First-principles data

crystal	space group	theory	result
Na2RbBO3	#59	r²SCAN	mean Bader charge (Rb) 0.83 e; mean Bader charge (Na) 0.87 e; mean Bader charge (B) 2.37 e; mean Bader charge (O) -1.64 e
IrBiY2O8	#65	r²SCAN	mean Bader charge (Y) 2.27 e; mean Bader charge (Bi) 2.47 e; mean Bader charge (Ir) 2.18 e; mean Bader charge (O) -1.15 e
MnAl2I6Cl2	C2/m	r²SCAN+U+rVV10	mean Bader charge (Mn) 1.30 e; mean Bader charge (Al) 2.27 e; mean Bader charge (I) -0.69 e; mean Bader charge (Cl) -0.84 e
AlAu3	#59	r²SCAN	mean Bader charge (Au) -0.60 e; mean Bader charge (Al) 1.79 e
AuPtCaGe2	#129	r²SCAN	mean Bader charge (Ca) 1.46 e; mean Bader charge (Pt) -1.28 e; mean Bader charge (Au) -0.69 e; mean Bader charge (Ge) 0.26 e
SnZnCuTi	#47	r²SCAN	mean Bader charge (Ti) 1.22 e; mean Bader charge (Cu) -0.47 e; mean Bader charge (Zn) -0.25 e; mean Bader charge (Sn) -0.50 e
TiInMnS3	#63	r²SCAN	mean Bader charge (Mn) 1.04 e; mean Bader charge (In) 0.70 e; mean Bader charge (Ti) 1.72 e; mean Bader charge (S) -1.16 e
In2Pt9Y	#123	r²SCAN	mean Bader charge (Y) 1.80 e; mean Bader charge (Pt) -0.45 e; mean Bader charge (In) 1.13 e
Cu5Pd4Ni	#123	r²SCAN	mean Bader charge (Ni) 0.09 e; mean Bader charge (Pd) -0.27 e; mean Bader charge (Cu) 0.20 e
AlMn3	#139	r²SCAN	mean Bader charge (Mn) -0.22 e; mean Bader charge (Al) 0.67 e
Ga6IrNi5	#12	r²SCAN	mean Bader charge (Ni) -0.30 e; mean Bader charge (Ir) -1.18 e; mean Bader charge (Ga) 0.44 e
PbMnO4B	#62	r²SCAN+U	mean Bader charge (Pb) 1.42 e; mean Bader charge (Mn) 1.87 e; mean Bader charge (B) 2.40 e; mean Bader charge (O) -1.42 e
GaLiCs2F6	#164	r²SCAN	mean Bader charge (Cs) 0.93 e; mean Bader charge (Li) 0.91 e; mean Bader charge (Ga) 2.16 e; mean Bader charge (F) -0.82 e
LaSrKBr6	#163	r²SCAN+rVV10	mean Bader charge (K) 0.86 e; mean Bader charge (Sr) 1.59 e; mean Bader charge (La) 2.03 e; mean Bader charge (Br) -0.75 e
C5H4Br2S4	#14	r²SCAN+rVV10	mean Bader charge (C) -0.26 e; mean Bader charge (H) 0.08 e; mean Bader charge (S) 0.27 e; mean Bader charge (Br) -0.06 e
thortveitite-type manganese pyroarsenate	-	r²SCAN+U	mean Bader charge (Mn) 1.61 e; mean Bader charge (As) 2.89 e; mean Bader charge (O) -1.29 e
Hf4Fe3Ir	Pmmm	r²SCAN	mean Bader charge (Hf) 1.40 e; mean Bader charge (Fe) -1.17 e; mean Bader charge (Ir) -2.09 e
ScSr2O3I	#129	r²SCAN+rVV10	mean Bader charge (Sr) 1.56 e; mean Bader charge (Sc) 2.00 e; mean Bader charge (O) -1.46 e; mean Bader charge (I) -0.76 e
Ni8BaAs4	#87	r²SCAN	mean Bader charge (Ba) 1.31 e; mean Bader charge (Ni) 0.05 e; mean Bader charge (As) -0.43 e
Sn2Ag4Se5	#166	r²SCAN+rVV10	mean Bader charge (Ag) 0.33 e; mean Bader charge (Sn) 0.97 e; mean Bader charge (Se) -0.66 e
BaC2O4·2H2O	#14	r²SCAN+rVV10	mean Bader charge (Ba) 1.70 e; mean Bader charge (H) 0.63 e; mean Bader charge (C) 1.74 e; mean Bader charge (O) -1.28 e
ZnTa4C3	#194	r²SCAN	mean Bader charge (Ta) 1.65 e; mean Bader charge (Zn) -0.56 e; mean Bader charge (C) -2.01 e
RuLuSr2O6 double perovskite	-	r²SCAN	mean Bader charge (Sr) 1.62 e; mean Bader charge (Lu) 2.16 e; mean Bader charge (Ru) 2.15 e; mean Bader charge (O) -1.26 e
CdC10N2H8I2	#65	r²SCAN+rVV10	mean Bader charge (N) -1.34 e; mean Bader charge (H) 0.08 e; mean Bader charge (Cd) 1.05 e; mean Bader charge (C) 0.21 e; mean Bader charge (I) -0.57 e
PtMn3Nb2	#166	r²SCAN	mean Bader charge (Nb) 0.83 e; mean Bader charge (Mn) 0.07 e; mean Bader charge (Pt) -1.88 e
Zn2IrSr3	#62	r²SCAN	mean Bader charge (Sr) 1.24 e; mean Bader charge (Ir) -1.86 e; mean Bader charge (Zn) -0.93 e
RuTaAs	#216	r²SCAN	mean Bader charge (Ta) 1.44 e; mean Bader charge (Ru) -0.89 e; mean Bader charge (As) -0.55 e
ZrPdPt	Cmcm	r²SCAN	mean Bader charge (Zr) 1.86 e; mean Bader charge (Pd) -0.48 e; mean Bader charge (Pt) -1.38 e
Ba2Ca2Sb2S	I4/mmm	r²SCAN+rVV10	mean Bader charge (Ba) 1.34 e; mean Bader charge (Ca) 1.42 e; mean Bader charge (Sb) -1.99 e; mean Bader charge (S) -1.54 e
BaV2O4(SeO3)2·H2O	#14	r²SCAN	mean Bader charge (Ba) 1.72 e; mean Bader charge (V) 2.32 e; mean Bader charge (H) 0.62 e; mean Bader charge (Se) 2.09 e; mean Bader charge (O) -1.07 e
Ba3Sr5Cu4Co4O24	Cm	r²SCAN+U	mean Bader charge (Ba) 1.59 e; mean Bader charge (Sr) 1.64 e; mean Bader charge (Cu) 1.41 e; mean Bader charge (Co) 1.73 e; mean Bader charge (O) -1.06 e
Cu2NiZr3	#65	r²SCAN	mean Bader charge (Zr) 1.27 e; mean Bader charge (Ni) -1.49 e; mean Bader charge (Cu) -1.16 e